r2SCAN+rVV10 predicts that a parallel bilayer of InSe with its upper layer shifted 1/6 of the cell's long diagonal from AbbA AbbA stacking (sites lettered from the bottom, anions in capitals, AbbA BccB is at 1/3) (remark: not checked against measurements) has an energy relative to AbbA BccB stacking of 55.09 meV per unit cell, an interlayer spacing between the facing atomic planes of 3.564 Å and an electrostatic potential step (vacuum above minus below) of 0.8 mV.